{"formula": "Y6PtI10", "sg": "P-1", "xc": "DFT-HSE06", "calculated min. direct gap [eV]": 1.22, "calculated Eg (with SOC) [eV]": 1.05, "calculated lowest direct energy gap with spin–orbit effects [eV]": 1.13}
{"formula": "ErNiGe", "sg": "Pnma", "xc": "DFT-r2SCAN", "unscreened Drude plasma frequency ħω_p [eV]": 3.69, "minimum Drude plasma frequency over polarization directions [eV]": 3.26, "lowest-energy plasmon [eV]": 16.31, "solar energy absorption of an opaque layer [%]": 51, "visible light transmission (VLT) through a 10 nm film [%]": 32, "width of the photon-energy range with hyperbolic dispersion [eV]": 0.00}
{"formula": "Ta3P6TeO24", "sg": "R3", "xc": "DFT-r2SCAN", "spontaneous magnetization [T]": 0.024}
{"formula": "Sb2TeSe2", "sg": "R-3m", "xc": "r2SCAN+rVV10", "first-order pressure coefficient of the electronic gap [meV/GPa]": -161, "calculated V(dE_g/dV) [eV]": 4.98, "calculated V(∂Eg^dir/∂V) [eV]": 4.20, "bulk modulus of elasticity [GPa]": 31.0}
{"formula": "C14H28CoN2O12", "sg": "P-1", "xc": "r2SCAN+U+rVV10", "Pugh's ratio B/G": 2.72, "longitudinal speed of sound [km/s]": 3.98, "transverse speed of sound [km/s]": 1.98, "vm [km/s]": 2.22, "characteristic Debye temperature Θ [K]": 323, "κL,min [W/(m K)]": 1.1}
{"formula": "ordered Sr0.2Ca0.8Au", "sg": "P4/mmm", "xc": "DFT-r2SCAN", "ωp [eV]": 5.93, "vF,rms [×10⁵ m/s]": 7.08, "λ × ρ0 [×10⁻¹⁶ Ω m²]": 11.1, "lowest Drude plasma frequency [eV]": 5.81, "ħω_p (max) [eV]": 5.99, "ρλ product along the best axis [×10⁻¹⁶ Ω m²]": 10.7}
{"formula": "YMgInSe3", "sg": "Cmcm", "xc": "r2SCAN+rVV10", "energy offset between the first and second valence bands [eV]": 0.35}
{"formula": "MgMn4S8", "sg": "R-3m", "xc": "DFT-r2SCAN", "E_form [eV atom⁻¹]": -0.94}
{"formula": "Ca4ScTe5", "sg": "I4/mmm", "xc": "r2SCAN+rVV10", "ωp [eV]": 1.96, "vF,rms [×10⁵ m/s]": 4.17, "λ × ρ0 [×10⁻¹⁶ Ω m²]": 55.2, "lowest Drude plasma frequency [eV]": 0.72, "ħω_p (max) [eV]": 2.35, "ρλ product along the best axis [×10⁻¹⁶ Ω m²]": 39.3}
{"formula": "TaFe2Ni", "sg": "P4/mmm", "xc": "DFT-r2SCAN", "Fermi-level density of states [per eV per atom]": 0.47}
{"formula": "TaFeRuGe", "sg": "F-43m", "xc": "DFT-r2SCAN", "11 component of the elastic stiffness tensor in Voigt notation [GPa]": 281, "12 component of the elastic stiffness tensor in Voigt notation [GPa]": 194, "44 component of the elastic stiffness tensor in Voigt notation [GPa]": 95.6}
{"formula": "GaAl3O6", "sg": "R-3", "xc": "DFT-r2SCAN", "energy offset between the first and second valence bands [eV]": 0.00}
{"formula": "CoIrZn", "sg": "I4mm", "xc": "DFT-r2SCAN", "average net Bader charge per Co atom [e]": 0.26, "average net Bader charge per Ir atom [e]": -0.62, "average net Bader charge per Zn atom [e]": 0.36}
{"formula": "YbIrSi", "sg": "Pnma", "xc": "DFT-r2SCAN", "E_form [eV atom⁻¹]": -1.02}
{"formula": "C14H11N3O5", "sg": "P-1", "xc": "r2SCAN+rVV10", "m*_DOS (electrons) [m₀]": 9.3, "conduction band effective density of states Nc at 300 K [cm^-3]": 7.1e+20, "energy separation between the two lowest conduction bands [eV]": 0.13, "effective hole mass [m₀]": 4.2, "valence-band density-of-states effective mass [m₀]": 5.2, "effective valence band density of states (300 K) [cm^-3]": 3e+20}
{"formula": "CsIrP4O12", "sg": "P21", "xc": "DFT-r2SCAN", "mean Bader atomic volume of cesium [Å3]": 37.1, "mean Bader atomic volume of iridium [Å3]": 13.5, "mean Bader atomic volume of phosphorus [Å3]": 2.9, "mean Bader atomic volume of oxygen [Å3]": 16.1}